Relaxed structures from a DFT study of a Si vacancy near the interface of SiO2 on 4H-SiC(1-100)

They can include metastable forms and reference structures, such as a clean host or a free molecule. Learned potentials proposed many of the starting structures, and made any amorphous part.

A periodic cell (C80H4O69Si111, charge +2), relaxed in r2SCAN:
264
Lattice="12.3112 0 0 0 10.0772 0 -0.1149 0.7693 25.09" pbc="T T T"
Si 7.639 5.175 0.191
Si 4.545 5.282 0.165
C 7.775 7.078 0.208
C 1.505 7.184 0.235
C 4.618 7.195 0.16
H 3.048 10.032 0.167
Si 10.767 5.149 0.344
Si 1.497 5.294 0.302
C 10.759 7.04 0.375
Si 6.177 7.779 1.049
Si 0.002 2.655 1.15
Si 6.112 2.698 1.129
Si 3.044 2.787 1.111
C 9.171 4.547 1.128
C 6.091 4.582 1.053
Si 3.07 7.766 1.124
Si 9.201 2.703 1.219
C 0.007 4.54 1.17
C 3.051 4.68 1.179
Si 9.23 7.766 1.195
Si 12.299 7.765 1.178
C 3.058 9.635 1.193
C 12.251 9.643 1.188
C 6.183 9.662 1.154
C 9.209 9.66 1.175
Si 1.515 0.2 2.03
Si 4.608 0.21 2.009
C 1.546 2.092 2.026
C 4.568 2.108 2
Si 7.681 0.196 2.079
Si 10.74 0.192 2.085
C 7.65 2.092 2.065
C 10.76 2.086 2.068
Si -0.009 5.205 2.938
Si 6.127 5.223 2.868
Si 9.199 5.218 2.908
Si 3.063 5.255 2.938
C -0.007 7.106 2.944
C 3.071 7.143 2.919
C 6.167 7.122 2.855
C 9.226 7.114 2.95
Si 1.532 2.711 3.805
Si 4.587 2.716 3.787
Si 7.667 2.712 3.819
Si 10.759 2.708 3.824
C 1.53 4.6 3.839
C 4.603 4.607 3.805
C 7.662 4.6 3.801
C 10.746 4.595 3.814
Si 7.682 7.742 3.803
Si 10.766 7.737 3.826
Si 1.532 7.752 3.816
Si 4.621 7.759 3.773
C 1.517 9.639 3.818
C 4.611 9.647 3.798
C 7.684 9.63 3.843
C 10.753 9.625 3.85
Si -0.014 0.189 4.708
Si 3.065 0.19 4.685
Si 6.137 0.195 4.691
Si 9.22 0.185 4.719
C -0.012 2.085 4.707
C 3.062 2.086 4.698
C 6.128 2.089 4.69
C 9.216 2.082 4.714
Si 1.526 5.23 5.605
Si 4.607 5.234 5.574
Si 7.676 5.231 5.575
Si 10.757 5.227 5.583
C 1.531 7.124 5.609
C 4.618 7.13 5.574
C 7.688 7.123 5.595
C 10.765 7.118 5.61
Si 6.137 2.716 6.448
Si -0.016 2.707 6.471
Si 3.06 2.71 6.461
Si 9.224 2.709 6.476
C -0.025 4.597 6.495
C 3.072 4.6 6.496
C 6.139 4.603 6.47
C 9.224 4.596 6.478
Si -0.011 7.745 6.493
Si 3.079 7.747 6.471
Si 9.23 7.745 6.476
Si 6.152 7.756 6.462
C -0.014 9.631 6.494
C 3.065 9.635 6.477
C 6.142 9.642 6.472
C 9.225 9.633 6.505
C 4.605 2.087 7.332
Si 4.603 10.27 7.343
Si 7.675 10.286 7.341
C 1.513 2.079 7.356
C 7.677 2.099 7.354
C 10.764 2.083 7.394
Si 1.525 10.263 7.359
Si 10.768 10.262 7.375
Si 6.142 5.235 8.23
Si 9.224 5.217 8.243
Si -0.024 5.23 8.263
Si 3.077 5.225 8.272
C -0.035 7.127 8.291
C 3.086 7.12 8.273
C 6.166 7.129 8.256
C 9.229 7.103 8.285
Si 1.505 2.693 9.115
Si 4.606 2.716 9.077
Si 7.675 2.718 9.12
C 1.508 4.585 9.148
C 7.682 4.618 9.113
Si 1.535 7.738 9.136
Si 4.642 7.747 9.137
Si 7.708 7.789 9.113
C 4.609 9.628 9.128
C 7.672 9.662 9.114
Si 10.768 2.689 9.171
C 4.631 4.606 9.178
C 10.746 4.593 9.204
Si 10.711 7.761 9.184
C 1.521 9.622 9.152
C 10.776 9.627 9.183
C 3.067 2.052 9.918
C 6.124 2.092 9.976
C 9.205 2.069 10.029
Si 3.069 10.234 10.001
Si 9.217 10.241 10.005
Si 6.131 10.289 9.988
C 0 2.075 10.102
Si -0.004 10.256 10.053
Si 7.715 5.306 10.836
O 11.125 6.936 10.775
Si 1.527 5.204 10.91
C 1.583 7.099 10.938
C 4.707 7.13 10.941
Si 4.677 5.234 10.982
Si 10.804 5.185 10.98
C 7.75 7.309 11.043
C 8.888 8.21 11.125
Si 3.042 2.699 11.613
Si 6.089 2.723 11.716
Si 9.233 2.705 11.78
C 3.063 4.588 11.758
C 9.182 4.662 11.799
Si 0.062 7.704 11.769
Si 3.152 7.702 11.784
C -0.049 9.541 11.835
C 9.076 9.499 11.831
C 3.071 9.571 11.801
C 6.113 9.709 11.792
Si -0.016 2.69 11.915
C -0.022 4.596 11.921
C 6.269 4.619 11.864
Si 6.163 7.859 11.867
C 1.611 2.018 12.645
C 4.529 2.124 12.601
C 7.633 2.151 12.624
C 10.713 1.98 12.682
Si 1.546 10.18 12.688
Si 10.709 10.153 12.723
Si 4.564 10.321 12.651
Si 7.605 10.347 12.689
O 8.745 5.093 13.149
O 3.328 6.941 13.245
O 12.055 7.032 13.208
Si 7.217 4.512 13.535
Si 2.988 5.354 13.459
Si 0.036 5.459 13.605
O 6.33 7.561 13.565
H 10.648 2.31 13.73
O 2.106 2.507 13.945
O 7.411 2.895 13.872
Si 3.747 2.788 14.134
H 4.625 9.838 14.062
O 1.537 5.317 14.162
O 1.654 9.643 14.208
O 3.977 4.413 14.346
O 10.691 9.686 14.292
O 7.501 9.843 14.288
Si 6.976 8.42 14.729
O 11.35 5.054 14.795
O 6.681 5.145 14.885
O 4.207 2.069 15.475
Si 1.664 8.957 15.678
O 2.669 7.677 15.771
O 0.124 8.495 15.943
Si 11.078 9.387 15.858
O 7.401 7.935 16.145
Si 11.272 4.684 16.38
Si 6.074 5.166 16.392
O 5.016 6.41 16.355
O 10.921 3.109 16.477
O 9.812 8.679 16.555
O 11.407 0.635 16.692
O 2.206 10.07 16.733
Si 3.909 7.486 16.818
Si 4.164 2.831 16.912
O 2.909 3.84 17.044
O 5.454 3.786 16.952
O 4.559 9.005 16.983
O 0.397 4.923 17.126
O 10.052 5.492 17.055
O 7.348 5.353 17.319
Si 11.634 2.021 17.444
Si 8.46 8.416 17.394
O 0.883 2.407 17.635
Si 3.538 10.128 17.68
Si 1.488 3.906 17.808
O 4.129 1.546 17.9
Si 8.76 5.549 18.041
O 7.726 9.708 18.049
O 3.282 7.059 18.239
O 8.663 7.163 18.408
O 11.024 2.088 18.925
O 8.879 4.366 19.149
O 3.181 9.558 19.145
O 1.799 4.306 19.336
Si 3.352 7.996 19.573
O 9.589 9.781 19.626
Si 8.018 10.244 19.599
O 7.895 1.812 19.85
O 4.844 7.801 20.142
O 11.703 8.152 20.339
Si 8.578 3.272 20.354
Si 11.3 2.151 20.529
O 2.099 7.597 20.477
O 7.024 9.339 20.547
Si 10.687 9.367 20.751
Si 1.222 4.33 20.853
O 0.23 3.061 20.988
O 0.4 5.725 21.035
O 11.546 10.712 21.048
O 9.943 2.819 21.097
Si 0.618 7.333 21.07
Si 6.121 8.069 21.099
O 6.954 6.682 21.234
O 7.804 4.197 21.459
O 2.456 4.153 21.921
O 9.683 8.987 21.948
Si 7.816 5.665 22.177
O 9.258 6.438 22.359
O 0.62 7.89 22.573
O 5.489 8.306 22.555
Si 9.39 7.904 23.077
O 2.942 8.96 23.11
Si 2.759 4.51 23.474
Si 1.411 8.79 23.639
Si 4.475 8.928 23.622
O 4.109 5.423 23.746
O 7.316 5.484 23.719
O 0.777 10.304 23.677
O 4.977 10.491 23.731
O 7.659 0.905 23.85
O 10.506 0.878 23.882
O 1.473 5.422 23.894
O 8.011 8.253 23.908
H 10.709 5.498 24.026
O 10.669 8.142 24.05
Si 6.182 1.121 24.544
Si 11.995 1.042 24.555
Si 9.082 1.213 24.591
O 2.873 3.265 24.556
O 5.971 2.731 24.742
O -0.078 2.66 24.762
O 9.091 2.835 24.809

A periodic cell (C80H4O69Si111, charge +2), relaxed in r2SCAN:
264
Lattice="12.3112 0 0 0 10.0772 0 -0.1149 0.7693 25.09" pbc="T T T"
C 4.599 7.193 0.142
Si 7.614 5.165 0.171
Si 4.524 5.281 0.166
C 7.751 7.07 0.192
C 1.484 7.184 0.226
H 3.019 10.03 0.16
Si 10.741 5.142 0.333
Si 1.474 5.294 0.3
C 10.733 7.034 0.358
C 6.068 4.578 1.05
Si 6.153 7.774 1.036
Si 6.086 2.695 1.128
Si 12.286 2.652 1.147
Si 3.018 2.784 1.116
C 9.144 4.54 1.119
Si 3.049 7.764 1.108
C 6.155 9.657 1.148
Si 9.174 2.697 1.213
C 12.292 4.536 1.165
C 3.027 4.677 1.179
Si 9.204 7.758 1.179
Si 12.274 7.76 1.162
C 3.031 9.632 1.184
C 12.224 9.638 1.181
C 9.181 9.653 1.165
Si 1.486 0.194 2.023
Si 4.579 0.206 2
C 1.517 2.087 2.027
C 4.541 2.103 2.003
Si 7.653 0.19 2.069
Si 10.712 0.185 2.074
C 7.623 2.086 2.063
C 10.732 2.079 2.066
C 6.136 7.117 2.846
Si 6.098 5.218 2.861
Si 9.168 5.21 2.897
Si 12.272 5.199 2.93
Si 3.035 5.25 2.934
C 3.044 7.138 2.905
C 9.195 7.106 2.937
C 12.276 7.099 2.93
Si 1.499 2.703 3.804
Si 4.556 2.711 3.787
Si 7.636 2.706 3.815
Si 10.727 2.7 3.82
C 1.498 4.592 3.834
C 4.573 4.601 3.804
C 7.633 4.593 3.796
C 10.715 4.587 3.807
Si 1.505 7.744 3.797
Si 7.652 7.736 3.789
Si 10.736 7.729 3.808
Si 4.589 7.754 3.761
C 1.484 9.632 3.813
C 4.574 9.641 3.789
C 7.651 9.624 3.834
C 10.72 9.617 3.841
Si 3.028 0.183 4.682
Si 6.099 0.19 4.676
Si 9.187 0.179 4.706
Si 12.263 0.179 4.699
C 3.028 2.079 4.701
C 6.097 2.083 4.691
C 9.185 2.076 4.716
C 12.264 2.073 4.71
Si 1.493 5.217 5.597
Si 4.572 5.227 5.571
Si 7.642 5.222 5.568
Si 10.723 5.216 5.573
C 1.507 7.112 5.59
C 4.581 7.124 5.564
C 7.655 7.115 5.584
C 10.736 7.108 5.592
Si 6.1 2.713 6.449
Si 6.114 7.749 6.443
Si 3.021 2.702 6.464
Si 9.188 2.701 6.48
Si 12.255 2.688 6.476
C 3.035 4.593 6.496
C 6.106 4.595 6.468
C 9.191 4.588 6.475
C 12.249 4.576 6.487
Si 3.045 7.741 6.466
Si 9.199 7.739 6.453
Si 12.279 7.729 6.455
C 3.019 9.628 6.478
C 6.095 9.638 6.452
C 9.184 9.626 6.491
C 12.257 9.616 6.49
C 4.567 2.085 7.335
Si 4.56 10.267 7.336
Si 7.627 10.291 7.309
C 1.472 2.068 7.367
C 7.641 2.103 7.363
C 10.722 2.061 7.412
Si 10.723 10.242 7.368
Si 1.476 10.253 7.366
Si 6.105 5.222 8.228
Si 9.19 5.21 8.238
C -0.022 7.082 8.245
C 6.125 7.111 8.23
Si 3.039 5.218 8.272
Si 12.257 5.185 8.253
C 3.053 7.115 8.276
C 9.213 7.106 8.266
C 7.583 9.65 9.05
Si 1.459 2.677 9.131
Si 4.559 2.718 9.08
Si 7.638 2.694 9.148
C 7.657 4.628 9.132
Si 1.508 7.731 9.139
Si 4.615 7.749 9.131
Si 10.77 7.701 9.062
Si 7.643 7.788 9.061
C 4.559 9.63 9.118
Si 10.716 2.64 9.202
C 1.469 4.57 9.153
C 4.591 4.607 9.176
C 10.698 4.565 9.207
C 1.453 9.614 9.165
C 10.728 9.557 9.183
C 3.022 2.053 9.931
C 6.076 2.102 9.982
Si 9.113 10.064 9.975
Si 3.015 10.235 9.997
Si 6.073 10.302 9.982
C 9.156 1.956 10.092
C 12.26 2.053 10.131
Si 12.233 10.237 10.1
O 10.989 6.995 10.732
Si 1.478 5.205 10.915
Si 7.693 5.34 10.863
C 1.513 7.106 10.944
C 4.704 7.152 10.936
C 7.811 7.461 10.922
Si 10.748 5.187 10.974
Si 4.641 5.255 10.977
C 8.709 8.597 11.429
Si 2.998 2.713 11.63
Si 6.03 2.751 11.72
Si 9.194 2.675 11.819
C 3.023 4.607 11.754
C 6.23 4.642 11.846
C 9.145 4.658 11.809
Si -0.031 7.717 11.771
Si 3.122 7.72 11.773
Si 6.202 7.897 11.85
C 3.011 9.583 11.776
C 6.063 9.76 11.781
C 12.235 4.596 11.915
C 12.153 9.548 11.908
Si 12.239 2.675 11.952
C 4.479 2.151 12.619
C 1.569 2.027 12.675
C 7.577 2.211 12.655
Si 1.507 10.181 12.712
Si 4.493 10.334 12.659
C 10.656 1.969 12.771
C 8.954 9.058 12.759
Si 7.39 10.463 12.865
Si 10.675 10.133 13.03
O 8.708 5.124 13.144
O 3.314 6.961 13.221
O 11.914 7.014 13.183
O 6.635 7.57 13.424
Si 7.156 4.579 13.514
Si 2.952 5.386 13.454
Si -0.021 5.463 13.598
H 10.588 2.383 13.791
O 7.368 2.97 13.881
O 2.065 2.515 13.974
H 4.523 9.846 14.05
O 1.49 5.396 14.127
Si 3.707 2.814 14.172
O 1.72 9.635 14.212
Si 7.753 8.438 14.284
O 3.901 4.442 14.366
O 7.185 9.991 14.408
O 10.959 9.804 14.586
O 11.352 5.012 14.815
O 6.495 5.216 14.787
O 4.214 2.128 15.509
O 2.998 7.755 15.714
Si 1.909 8.966 15.685
O 7.991 7.919 15.78
O 0.414 8.43 16.047
Si 11.385 9.343 16.103
Si 11.434 4.619 16.4
Si 6.207 5.168 16.379
O 11.158 3.022 16.465
O 5.258 6.457 16.619
O 2.431 10.119 16.699
O 10.176 8.607 16.83
Si 4.115 7.549 16.898
O 11.752 0.553 16.962
Si 4.295 2.862 16.961
O 5.603 3.789 16.96
O 7.669 5.177 16.994
O 0.584 4.905 17.061
O 3.082 3.905 17.171
O 10.295 5.408 17.203
O 4.745 9.044 17.173
Si 8.643 8.34 17.268
Si 11.842 2.02 17.548
O 1.073 2.436 17.781
Si 3.684 10.169 17.753
Si 1.637 3.954 17.872
O 7.846 9.61 17.927
O 4.287 1.584 17.956
Si 8.88 5.473 17.987
O 3.258 7.138 18.21
O 8.65 7.073 18.303
O 11.106 2.182 18.959
O 8.847 4.33 19.137
O 3.193 9.619 19.194
O 1.825 4.399 19.401
Si 8.034 10.191 19.483
Si 3.322 8.035 19.569
O 9.611 9.801 19.611
O 7.889 1.767 19.769
O 4.801 7.777 20.153
Si 8.549 3.225 20.323
O 11.682 8.163 20.34
O 7.018 9.293 20.427
O 2.064 7.622 20.459
Si 11.3 2.172 20.57
Si 10.676 9.384 20.751
Si 1.209 4.36 20.896
O 11.543 0.647 21.068
O 9.902 2.784 21.101
O 0.215 3.095 21.053
O 0.377 5.745 21.083
Si 0.595 7.351 21.07
Si 6.109 8.061 21.055
O 6.923 6.663 21.223
O 7.775 4.165 21.434
O 2.455 4.152 21.941
O 9.658 8.984 21.934
Si 7.789 5.637 22.15
O 9.226 6.423 22.342
O 5.505 8.354 22.521
O 0.598 7.911 22.572
Si 9.361 7.892 23.054
O 2.931 8.954 23.097
Si 2.748 4.505 23.487
Si 1.401 8.798 23.631
Si 4.469 8.93 23.594
O 7.296 5.464 23.703
O 0.772 10.315 23.683
O 4.944 10.499 23.732
O 7.631 0.901 23.845
O 4.097 5.415 23.754
O 10.485 0.872 23.878
O 1.457 5.417 23.898
O 7.987 8.247 23.896
H 10.684 5.485 24.016
O 10.638 8.127 24.034
Si 11.975 1.041 24.548
Si 6.156 1.121 24.537
Si 9.057 1.206 24.581
O 2.854 3.257 24.566
O 5.946 2.73 24.742
O -0.104 2.659 24.76
O 9.067 2.827 24.805

A periodic cell (C80H4O69Si111), relaxed in r2SCAN:
264
Lattice="12.3112 0 0 0 10.0772 0 -0.1149 0.7693 25.09" pbc="T T T"
C 4.593 7.195 0.143
Si 7.609 5.166 0.17
Si 4.52 5.284 0.174
C 7.748 7.071 0.187
C 1.475 7.183 0.225
H 3.012 10.031 0.166
Si 10.732 5.139 0.335
Si 1.464 5.292 0.301
C 10.728 7.031 0.359
C 6.063 4.576 1.043
Si 6.149 7.773 1.042
Si 12.275 2.648 1.149
Si 6.079 2.692 1.131
Si 3.01 2.781 1.114
C 9.135 4.536 1.113
Si 3.039 7.762 1.116
Si 9.165 2.692 1.215
C 12.283 4.532 1.159
C 3.018 4.675 1.174
Si 9.197 7.754 1.183
Si 12.264 7.756 1.171
C 3.022 9.629 1.188
C 9.173 9.648 1.168
C 12.212 9.634 1.184
C 6.149 9.655 1.151
Si 1.475 0.19 2.032
Si 4.572 0.201 2.011
C 1.507 2.082 2.02
C 4.532 2.099 1.994
Si 7.646 0.185 2.081
Si 10.701 0.18 2.086
C 7.615 2.081 2.059
C 10.722 2.075 2.062
C 6.126 7.111 2.84
Si 3.022 5.245 2.935
Si 6.089 5.211 2.865
Si 9.157 5.203 2.9
Si 12.259 5.192 2.933
C 3.028 7.133 2.899
C 9.184 7.099 2.931
C 12.263 7.093 2.927
Si 1.486 2.697 3.806
Si 4.546 2.702 3.788
Si 7.627 2.696 3.82
Si 10.714 2.691 3.825
C 1.485 4.586 3.827
C 4.56 4.592 3.791
C 7.622 4.584 3.788
C 10.703 4.579 3.799
Si 1.489 7.738 3.806
Si 4.574 7.746 3.764
Si 7.641 7.726 3.798
Si 10.722 7.72 3.818
C 1.468 9.626 3.812
C 4.567 9.634 3.791
C 7.644 9.614 3.837
C 10.707 9.609 3.843
Si 3.016 0.174 4.686
Si 6.096 0.178 4.696
Si 9.175 0.167 4.73
Si 12.246 0.171 4.715
C 3.015 2.07 4.689
C 6.085 2.071 4.68
C 9.174 2.064 4.711
C 12.252 2.067 4.704
C 4.558 7.112 5.542
Si 1.474 5.21 5.6
Si 4.558 5.216 5.568
Si 7.627 5.21 5.572
Si 10.704 5.206 5.578
C 1.482 7.105 5.587
C 7.639 7.103 5.573
C 10.717 7.098 5.587
C 6.087 4.577 6.448
Si 6.09 7.733 6.443
Si 3.007 2.692 6.462
Si 6.09 2.692 6.451
Si 9.17 2.682 6.488
Si 12.239 2.681 6.48
C 3.017 4.583 6.48
C 9.175 4.572 6.464
C 12.232 4.571 6.481
Si 3.027 7.728 6.468
Si 9.179 7.722 6.473
Si 12.252 7.723 6.47
C 3.002 9.617 6.463
C 6.094 9.622 6.462
C 9.175 9.609 6.505
C 12.234 9.61 6.496
C 4.549 2.067 7.316
C 7.628 2.059 7.348
Si 4.547 10.247 7.332
C 1.458 2.059 7.355
C 10.711 2.055 7.408
Si 1.461 10.241 7.367
Si 7.628 10.246 7.374
Si 10.701 10.23 7.412
Si 6.093 5.22 8.218
Si 9.16 5.197 8.242
C 6.098 7.109 8.181
Si 3.021 5.208 8.267
Si 12.231 5.194 8.257
C 3.025 7.102 8.261
C 9.191 7.088 8.255
C 12.249 7.091 8.251
Si 1.442 2.67 9.127
Si 4.548 2.702 9.069
Si 7.623 2.685 9.122
C 1.448 4.562 9.135
C 7.627 4.559 9.073
Si 1.481 7.723 9.136
Si 4.603 7.718 9.132
Si 7.626 7.722 9.14
Si 10.715 7.706 9.102
C 4.536 9.605 9.086
C 7.623 9.62 9.146
Si 10.701 2.667 9.199
C 4.569 4.59 9.151
C 10.688 4.579 9.195
C 1.438 9.607 9.15
C 10.697 9.567 9.237
C 3.006 2.036 9.913
C 6.057 2.068 9.949
C 9.152 2.037 10.05
Si 3.006 10.214 9.981
Si 6.049 10.258 9.971
C 12.248 2.055 10.123
Si 9.137 10.21 10.123
Si 12.231 10.235 10.114
Si 7.609 5.292 10.795
O 10.959 7.003 10.754
C 7.571 7.082 10.784
Si 1.448 5.197 10.901
C 1.472 7.091 10.928
C 4.639 7.128 10.933
Si 4.617 5.247 10.959
Si 10.688 5.189 10.976
Si 2.984 2.687 11.617
Si 5.993 2.729 11.686
C 2.991 4.579 11.732
Si 3.089 7.693 11.75
C 2.982 9.556 11.745
C 5.947 9.686 11.722
Si 9.186 2.666 11.819
C 6.159 4.578 11.816
C 9.098 4.612 11.776
Si -0.055 7.715 11.778
Si 6.287 7.817 11.784
C 12.207 4.597 11.897
C 12.219 9.55 11.911
C 8.823 9.668 11.922
Si 12.227 2.678 11.951
C 4.457 2.096 12.595
C 7.536 2.207 12.594
Si 4.459 10.268 12.626
C 1.563 2.009 12.671
Si 1.531 10.165 12.689
Si 7.306 10.457 12.659
C 10.681 1.972 12.778
C 9.376 9.072 13.047
O 8.658 5.085 13.108
Si 10.873 10.144 13.136
O 3.247 6.939 13.214
O 11.948 7.004 13.205
Si 2.933 5.353 13.425
O 6.804 7.61 13.381
Si 7.108 4.549 13.45
Si -0.021 5.439 13.578
H 10.622 2.439 13.775
O 7.294 2.939 13.841
O 2.072 2.482 13.977
H 4.483 9.796 14.023
Si 3.718 2.786 14.139
O 1.482 5.326 14.129
Si 7.871 8.534 14.243
O 1.783 9.593 14.187
O 7.194 10.03 14.235
O 3.898 4.418 14.338
O 6.48 5.215 14.742
O 11.331 10.104 14.714
O 11.364 4.973 14.812
O 4.237 2.142 15.501
O 3.081 7.759 15.717
Si 1.993 8.971 15.661
O 7.976 8.014 15.776
O 0.518 8.459 16.129
Si 11.514 9.415 16.171
Si 6.264 5.174 16.33
Si 11.49 4.566 16.38
O 11.254 2.959 16.471
O 2.531 10.148 16.648
O 5.323 6.453 16.652
O 10.218 8.659 16.726
Si 4.362 2.876 16.938
O 5.674 3.797 16.946
O 7.74 5.196 16.926
Si 4.187 7.554 16.899
O 0.64 4.873 17.043
O 3.157 3.919 17.212
O 10.366 5.347 17.219
Si 8.694 8.384 17.209
O 4.819 9.045 17.197
O 11.814 10.563 17.252
Si 11.92 2.018 17.617
Si 3.757 10.191 17.722
O 1.157 2.424 17.823
O 4.375 1.598 17.941
Si 1.698 3.952 17.875
Si 8.93 5.492 17.941
O 7.907 9.638 17.932
O 8.736 7.101 18.24
O 3.31 7.155 18.212
O 11.168 2.323 19.003
O 8.84 4.376 19.127
O 3.224 9.657 19.162
O 1.837 4.414 19.409
Si 3.352 8.078 19.547
Si 8.065 10.226 19.474
O 9.645 9.871 19.63
O 7.905 1.805 19.759
O 4.822 7.832 20.159
Si 8.555 3.268 20.307
O 11.719 8.231 20.33
O 2.091 7.678 20.446
O 7.048 9.331 20.431
Si 11.313 2.244 20.609
Si 10.706 9.439 20.762
Si 1.228 4.403 20.901
O 11.557 0.711 21.092
O 9.897 2.836 21.116
O 0.221 3.159 21.131
O 0.402 5.797 21.059
Si 0.623 7.402 21.052
Si 6.129 8.105 21.058
O 6.935 6.702 21.222
O 7.764 4.197 21.418
O 2.482 4.194 21.935
O 9.691 8.995 21.933
Si 7.792 5.663 22.143
O 9.236 6.439 22.329
O 5.518 8.384 22.527
O 0.61 7.933 22.563
Si 9.377 7.903 23.05
O 2.932 8.964 23.102
Si 2.751 4.52 23.491
Si 1.402 8.806 23.642
Si 4.469 8.937 23.603
O 7.3 5.48 23.692
O 0.769 10.321 23.688
O 4.934 10.51 23.739
O 7.624 0.897 23.848
O 4.099 5.427 23.754
O 10.476 0.867 23.881
O 1.452 5.425 23.892
O 8 8.249 23.889
H 10.673 5.491 24.014
O 10.652 8.126 24.033
Si 6.151 1.122 24.548
Si 11.965 1.038 24.558
Si 9.049 1.2 24.59
O 2.85 3.264 24.556
O 5.944 2.732 24.738
O 12.195 2.657 24.758
O 9.059 2.823 24.803
